The antiphase boundary with (112) as its boundary plane in nickel monoaluminide (NiAl) in No. 221 (R = 1/2[11-1]) was studied in LDA on r2SCAN geometries (remark: the same calculation in r2SCAN missed its lab check), where its fault energy equals 846 mJ/m². Within ωB97M-V/SMD//B3LYP-D4, HF-induced Si–O scission of Si(NH₂)₃-OSiH₃ (SiON cluster model) in water (associative attack at 1 molar etchant, with 3 more water molecules included explicitly) (remark: this method missed its lab check; probably overstates the barrier, as another protonated group would leave first) is found to have a Gibbs energy barrier at 25 °C (largest rise from the reactants or any minimum reached first, even off the path) of 74.7 kJ/mol, a log10 of the Eyring rate per bond in s⁻¹ (25 °C, 1 mol/L of etchant) of -0.3 and a log10 of the second-order Eyring rate constant per bond in L mol⁻¹ s⁻¹ (25 °C, dilute limit) of 7.4. The etch reaction NiCl2(s) + PF3(g) → NiCl2(PF3)(g) of bulk NiCl₂ crystal in R-3m was studied in HSE06-D3(BJ)//r2SCAN+rVV10 (remark: only r2SCAN+rVV10 has a lab check's verdict; another spin state is close in energy), where its overall reaction energy per atom removed equals 1.98 eV. Within r2SCAN+rVV10//rev-vdW-DF2, the conversion of adsorbed MoO₂(C₂H₅)Cl and adsorbed hydrogen into adsorbed MoO₂Cl and adsorbed C₂H₆ on Mo(110) (remark: this method puts whole depositions too far uphill) is found to have a reaction energy (each species adsorbed separately) of 0.54 eV. The band of the O-H stretch of hydrogen-bonded OH bonded to two Al (one mode per cell) at the reacting site before the step O-H* + O-HfCl3* → (O)2HfCl2* + HCl (earlier: HfCl4 binds at O-H and loses Cl as HCl) on hydroxylated α-Al₂O₃(0001) (15.3 bridging OH/nm²) (1.4 nm² per periodic cell) was studied in GGA-PBEsol, where its mean length of the stretching bonds equals 0.988 Å. the elementary step SiH₂I₂* → SiH₂I* + I* at the Co/Si-terminated (100) surface of CoSi was studied in harmonic transition-state theory on rev-vdW-DF2 (remark: this method missed its lab check on barriers; it probably has a faster way to split), where its log10 of the backward rate constant in s⁻¹ (300 °C, per site at unit coverages) equals 7.4 and its log10 of the reaction probability per collision from the gas (300 °C) equals 0.0. Ni(iPr-amd)2 adsorbed on Ni/Si-terminated NiSi(111) (iPr-amd: N,N'-diisopropylacetamidinate) was studied in RPBE//rev-vdW-DF2 (remark: the same calculation in rev-vdW-DF2 missed its lab check), where its adsorption energy (negative if bound) equals -0.10 eV and its formation energy (against Ni(s), CH4(g), NH3(g) and H2(g)) equals 18.43 eV. Cu(P(CH3)3) adsorbed on Al-terminated θ-CuAl2(001) was studied in rev-vdW-DF2 (remark: this method missed its lab check), where its formation energy (against Cu(s), CH4(g), PH3(g) and H2(g)) equals 0.05 eV.